Simulation summary

TASK gives Cu3TaS3Te [R3m] a calculated minimum direct energy gap of 2.474 eV.